Within r²SCAN, trigonal Li13Sn5 (space group P-3m1) ([1-100] axis strained uniaxially by -1.6%) is found to have a calculated bandgap energy of 0.00 eV.
Within rev-vdW-DF2, tetragonal vanadia (V2O5) (space group I4/mmm) (in the Ta2O5 lattice) is found to have an electronic density of states near the Fermi level (within about 0.2 eV) of 0.419 states/eV per atom.